DFT results

With PBE, we obtain for Zn3Tl3Al2GaO12 (space group Cm) (remark: doubtful) a hole conductivity effective mass (directional harmonic mean) of 2.108 m₀.